DFT results

formula; space group; system; theory; remark; result
tetragonal Pb₂HfSnO₆; P4/mmm; at 2.5 GPa; GGA-PBE; doubtful; hole eff. mass (directional harmonic avg.) 1.671 m0
calcium dichloride (CaCl₂); -; 2D sheet, +1.5% in-plane uniaxial strain perpendicular to the shortest lattice vector; GGA-PBEsol; doubtful; hole eff. mass (directional harmonic avg.) 3.123 m0
orthorhombic La₄N₂Se₃; Pnnm; -; GGA-PBE; -; "hole eff. mass (directional harmonic avg.) 1.165 m0; Voigt–Reuss–Hill shear modulus 29.63 GPa; VRH-averaged elastic modulus E 75.55 GPa"
orthorhombic BaCaH₄; Pmn2₁; -; GGA-PBE; -; hole eff. mass (directional harmonic avg.) 1.422 m0
orthorhombic LaYAl₂O₆; Imm2; -; GGA-PBE; doubtful; hole eff. mass (directional harmonic avg.) 1.025 m0
CuSbF2Cl2; Pmn21; -; PBE+D3(BJ); doubtful; hole eff. mass (directional harmonic avg.) 3.437 m0
TlTcO4; I41/a; -; DFT-LDA; -; "hole eff. mass (directional harmonic avg.) 0.860 m0; Voigt–Reuss–Hill shear modulus 11.93 GPa; VRH-averaged elastic modulus E 32.56 GPa; C11 54.31 GPa; C12 41.32 GPa"
NaCl-type potassium iodide; -; at 1.5 GPa; GGA-PBEsol; -; hole eff. mass (directional harmonic avg.) 0.850 m0
monoclinic BaO₆BrCl; Cc; +0.8% isotropic strain within the (010) plane; GGA-PBEsol; doubtful; hole eff. mass (directional harmonic avg.) 6.051 m0
α-sodium metaaluminate; R3̄m; -2.4% isotropic strain within the (0001) plane; GGA-PBE; doubtful; hole eff. mass (directional harmonic avg.) 1.035 m0
monoclinic Cu₂InAlO₄; P2/m; -1.6% isotropic strain within the (001) plane; GGA-PBE; -; "hole eff. mass (directional harmonic avg.) 1.131 m0; strain energy per atom 5.192 meV/atom; mean biaxial stress (tension positive) -4.123 GPa"
half-Heusler TaFeSb; -; -; DFT-LDA; -; hole eff. mass (directional harmonic avg.) 0.924 m0